Task: estimate the ωB97M-V//PBE0-D3(BJ) result for the gas-phase reaction SeH(OtBu) → SeH(OH) + Me2C=CH2 (remark: not checked against measurements).
Answer: reaction enthalpy at 298 K 70.4 kJ/mol, Gibbs energy of reaction at 298 K and 1 bar 18 kJ/mol, Gibbs energy of reaction at 500 K and 1 bar -18 kJ/mol and Gibbs energy of reaction at 700 K and 1 bar -53 kJ/mol

Q: What does ωB97M(2)//PBE0-D3(BJ) give for the gas-phase reaction PhEt → cyclo[C(CH2)CHCHCHCHCH] + CH3 (PhEt: ethylbenzene)?
A: The reaction enthalpy at 298 K is 333.6 kJ/mol.

Q: What does PW6B95-D3(BJ)//ωB97X-D3(BJ) give for the vapor-phase ligand metathesis of NbF5 with Al(C2H5)3 giving Nb(C2H5)F4 and Al(C2H5)2F (remark: not checked against measurements)?
A: The reaction enthalpy at 298 K is -57.5 kJ/mol.

Q: What does rev-vdW-DF2//PBE0-D3(BJ) give for the gas-phase reaction Co(iPr-dad)2 → Co(CH3CH(CH3)NCHCHNCHCH3)(iPr-dad) + CH3 (iPr-dad: 1,4-diisopropyl-1,4-diazabutadiene) (remark: not checked against measurements)?
A: The reaction enthalpy at 298 K is 222.2 kJ/mol.